Formula; Symmetry; Case; Theory; Work function [eV]
CsCuF3; I4/mcm; (100) slab, 6.5 Å film; DFT-PBEsol; 5.69